DFT results

Measurements on Si3V5 (I4/mcm) find a density of 5.32 g/cm³. r2SCAN meta-GGA predicts that Si<sub>3</sub>V<sub>5</sub> (space group I4/mcm) has a calculated density of 5.48 g/cm^3, an energy above the lowest-energy combination of other phases of -74 meV/atom, an atomization energy per atom of 5.28 eV atom⁻¹ and a total density of states (TDOS) at E<sub>F</sub> of 0.58 per eV per atom.

r2SCAN meta-GGA gives NaCl-type OSc a calculated density of 4.62 g/cm^3, an energy above the lowest-energy combination of other phases of 99 meV/atom, an atomization energy per atom of 6.54 eV atom⁻¹ and a total density of states (TDOS) at E<sub>F</sub> of 0.45 per eV per atom.